Calculated properties

tetragonal PbTi₂SiO₆ (P4/mmm)
functional: MACE-MPA-0 (machine-learned potential)
formation enthalpy: -2.1 eV/atom

trigonal CdSiMoO₆ (P312)
functional: DFT (r2SCAN)
formation enthalpy: -2.2 eV/atom

HfZr3O8 (C2/m)
functional: DFT-PBEsol
formation enthalpy: -3.5 eV/atom

β-LiAsSe₂
functional: r2SCAN+D3(BJ)
remark: doubtful: it includes the strain energy of another functional's geometry
formation enthalpy: -0.6 eV/atom

orthorhombic W₂MoO₉ (Cmmm)
functional: vdW-DF2
remark: doubtful: it includes the strain energy of another functional's geometry
formation enthalpy: -2.3 eV/atom

rhombohedral Sc₄IrPtGa₂ (R3̄m)
functional: DFT-PBEsol
formation enthalpy: -0.9 eV/atom

monoclinic ordered In₀.₂₅Ga₀.₂₅Al₀.₅As₀.₅Sb₀.₅ (Pm)
functional: DFT-PBE
formation enthalpy: -0.2 eV/atom

NbMoSeSTe2 (P3m1)
functional: DFT (LDA)
remark: doubtful: it includes the strain energy of another functional's geometry
formation enthalpy: -0.6 eV/atom

TiGeO4 (Pmmm)
functional: MACE-MPA-0 (machine-learned potential)
formation enthalpy: -2.5 eV/atom

tetragonal CsRbSnI₆ (P4/nmm)
functional: DFT-PBEsol
formation enthalpy: -1.1 eV/atom

monoclinic TaMo₃CN (Cm)
functional: DFT-PBEsol
formation enthalpy: -0.4 eV/atom

hexagonal BeLa₂As₂Te (P6̄m2)
functional: DFT (r2SCAN)
formation enthalpy: -1.2 eV/atom

trigonal ordered Hg₀.₅Zn₀.₅Te (P3m1), 33% unlike-species pairs, P3m1 ordering
functional: PET-MAD-S 1.6+D3(BJ) (machine-learned potential)
formation enthalpy: -0.4 eV/atom

cubic Gd₃Ni₆Ga₂ (Im3̄m)
functional: PBE+U
formation enthalpy: -0.5 eV/atom

hexagonal WAl₅ (P6₃22)
functional: TPSS
remark: doubtful: it includes the strain energy of another functional's geometry
formation enthalpy: -0.2 eV/atom

AuCuSn2 (P-3m1)
functional: DFT-PBEsol
formation enthalpy: -0.2 eV/atom

rhombohedral CoCu₃ (R3̄m)
functional: MACE-MPA-0 (machine-learned potential)
formation enthalpy: 0.1 eV/atom

orthorhombic MnNi₂Cu (Cmmm)
functional: MACE-MPA-0 (machine-learned potential)
remark: not the ground state
formation enthalpy: 0.0 eV/atom

trigonal ordered WS₁.₅Se₀.₅ (P3̄m1), 20% unlike-species pairs, P3̄m1 ordering
functional: SevenNet-l3i5 (machine-learned potential)
remark: doubtful: it includes the strain energy of another functional's geometry
formation enthalpy: -0.7 eV/atom

rhombohedral TiAlSc₂O₆ (R32)
functional: SCAN
remark: doubtful: it includes the strain energy of another functional's geometry
formation enthalpy: -3.4 eV/atom

monoclinic ordered CoSi₀.₂₅Ge₀.₇₅ (Cm)
functional: PBE+rVV10L
remark: doubtful: it includes the strain energy of another functional's geometry
formation enthalpy: -0.3 eV/atom

ZrScInC (P-6m2)
functional: LAK
remark: doubtful: it includes the strain energy of another functional's geometry
formation enthalpy: -0.7 eV/atom

trigonal Ta₅VC₆ (P3̄m1)
functional: DFT-PBE
formation enthalpy: -0.6 eV/atom

hexagonal lithium antimonide (P6₃/mmc)
functional: SCAN
formation enthalpy: -0.7 eV/atom